crystal	symmetry	method	result
KPbInF<sub>6</sub>	Imma, orthorhombic	r2SCAN+SOC	spin splitting of the valence band 0.00 meV; k-linear spin-splitting coefficient of the valence band 0.00 eV Å; spin-splitting energy ΔE (CB) 0.00 meV; spin-splitting strength α in the conduction band 0.00 eV Å
CuGa<sub>3</sub>P<sub>2</sub>Se<sub>2</sub>	P-4m2, tetragonal	r2SCAN+SOC	spin splitting of the valence band 0.00 meV; spin-splitting energy ΔE (CB) 0.00 meV; spin-splitting strength α in the conduction band 0.07 eV Å
ordered Sr<sub>0.25</sub>Ca<sub>0.75</sub>HfO<sub>3</sub>	Pm, monoclinic	r2SCAN+SOC	spin splitting of the valence band 0.00 meV; k-linear spin-splitting coefficient of the valence band 0.11 eV Å; Δ<sub>SO</sub> (conduction band) 0.24 eV; spin-splitting energy ΔE (CB) 0.00 meV; spin-splitting strength α in the conduction band 0.07 eV Å
InK2RbCl4	P2/m	r2SCAN+SOC	spin splitting of the valence band 0.00 meV; k-linear spin-splitting coefficient of the valence band 0.00 eV Å; spin-splitting energy ΔE (CB) 0.00 meV; spin-splitting strength α in the conduction band 0.00 eV Å
Sr<sub>2</sub>IF<sub>3</sub>	C2/m, monoclinic	r2SCAN+SOC	spin splitting of the valence band 0.00 meV; k-linear spin-splitting coefficient of the valence band 0.00 eV Å; spin-splitting energy ΔE (CB) 0.00 meV; spin-splitting strength α in the conduction band 0.00 eV Å
K<sub>3</sub>AgMo<sub>2</sub>O<sub>8</sub>	P-3m1, trigonal	r2SCAN+SOC	spin splitting of the valence band 0.00 meV; k-linear spin-splitting coefficient of the valence band 0.00 eV Å; spin-splitting energy ΔE (CB) 0.00 meV; spin-splitting strength α in the conduction band 0.00 eV Å
InAlS<sub>3</sub>	Cmc2<sub>1</sub>, orthorhombic	r2SCAN+SOC	spin splitting of the valence band 6 meV; spin-splitting energy ΔE (CB) 0.00 meV
Ag<sub>2</sub>AlBSe<sub>4</sub>	I-4, tetragonal	r2SCAN+SOC	spin splitting of the valence band 21 meV; spin-splitting energy ΔE (CB) 0.00 meV
NaBaBS<sub>3</sub>	C2/m, monoclinic	r2SCAN+SOC	spin splitting of the valence band 0.00 meV; k-linear spin-splitting coefficient of the valence band 0.00 eV Å; spin-splitting energy ΔE (CB) 0.00 meV; spin-splitting strength α in the conduction band 0.00 eV Å
PbS<sub>2</sub>O<sub>3</sub>	Pbca, orthorhombic	r2SCAN+SOC	spin splitting of the valence band 0.00 meV; k-linear spin-splitting coefficient of the valence band 0.00 eV Å; spin-splitting energy ΔE (CB) 0.00 meV; spin-splitting strength α in the conduction band 0.00 eV Å
ordered ZnSn<sub>0.5</sub>Ge<sub>0.5</sub>N<sub>2</sub>	Pmn2<sub>1</sub>, orthorhombic	r2SCAN+SOC	spin splitting of the valence band 1 meV; spin-splitting energy ΔE (CB) 0.00 meV
Li<sub>2</sub>PbPdCl<sub>8</sub>	P-1, triclinic	r2SCAN+SOC	spin splitting of the valence band 0.00 meV; k-linear spin-splitting coefficient of the valence band 0.00 eV Å; spin-splitting energy ΔE (CB) 0.00 meV; spin-splitting strength α in the conduction band 0.00 eV Å
KW<sub>2</sub>O<sub>5</sub>(AsO<sub>4</sub>)	P2<sub>1</sub>2<sub>1</sub>2<sub>1</sub>, orthorhombic	r2SCAN+SOC	spin splitting of the valence band 0.00 meV; spin-splitting energy ΔE (CB) 0.00 meV
Na2BiSbS4	P2/m	r2SCAN+SOC	spin splitting of the valence band 0.00 meV; k-linear spin-splitting coefficient of the valence band 0.00 eV Å; spin-splitting energy ΔE (CB) 0.00 meV; spin-splitting strength α in the conduction band 0.00 eV Å
BaSrSi	P4/nmm, tetragonal	r2SCAN+SOC	spin splitting of the valence band 0.00 meV; k-linear spin-splitting coefficient of the valence band 0.00 eV Å; spin-splitting energy ΔE (CB) 0.00 meV; spin-splitting strength α in the conduction band 0.00 eV Å
Ba<sub>2</sub>ScAlTe<sub>5</sub>	Cmc2<sub>1</sub>, orthorhombic	r2SCAN+SOC	spin splitting of the valence band 0.00 meV; spin-splitting energy ΔE (CB) 0.00 meV; spin-splitting strength α in the conduction band 0.05 eV Å
YbB4O7	Pmn21	r2SCAN+SOC	spin splitting of the valence band 6 meV; spin-splitting energy ΔE (CB) 0.00 meV; spin-splitting strength α in the conduction band 0.07 eV Å
Na<sub>2</sub>PdS<sub>2</sub>	Immm, orthorhombic	r2SCAN+SOC	spin splitting of the valence band 0.00 meV; k-linear spin-splitting coefficient of the valence band 0.00 eV Å; spin-splitting energy ΔE (CB) 0.00 meV; spin-splitting strength α in the conduction band 0.00 eV Å
K5SbO4F2	Amm2	r2SCAN+SOC	spin splitting of the valence band 0.00 meV; spin-splitting energy ΔE (CB) 0.00 meV
SnF4	I41/amd	r2SCAN+SOC	spin splitting of the valence band 0.00 meV; k-linear spin-splitting coefficient of the valence band 0.00 eV Å; spin-splitting energy ΔE (CB) 0.00 meV; spin-splitting strength α in the conduction band 0.00 eV Å
Sc6PoO12	R-3	r2SCAN+SOC	spin splitting of the valence band 0.00 meV; k-linear spin-splitting coefficient of the valence band 0.00 eV Å; spin-splitting energy ΔE (CB) 0.00 meV; spin-splitting strength α in the conduction band 0.00 eV Å
YMoN3	P21/m	r2SCAN+SOC	spin splitting of the valence band 0.00 meV; k-linear spin-splitting coefficient of the valence band 0.00 eV Å; spin-splitting energy ΔE (CB) 0.00 meV; spin-splitting strength α in the conduction band 0.00 eV Å
Sr2PdUO6	C2/m	r2SCAN+SOC	spin splitting of the valence band 0.00 meV; k-linear spin-splitting coefficient of the valence band 0.00 eV Å; spin-splitting energy ΔE (CB) 0.00 meV; spin-splitting strength α in the conduction band 0.00 eV Å
paraelectric lithium tantalate	-	r2SCAN+SOC	spin splitting of the valence band 0.00 meV; k-linear spin-splitting coefficient of the valence band 0.00 eV Å; spin-splitting energy ΔE (CB) 0.00 meV; spin-splitting strength α in the conduction band 0.00 eV Å